DFT results

The (11-1) surface of CuAl2SiO6 (P1) was studied in r²SCAN+U (remark: may be polar), where its surface energy σ equals 1.4 J m-2. Within r²SCAN+D4, La6(OH)As5F(001) surface (P2/m) is found to have a surface energy σ of 0.1 J m-2.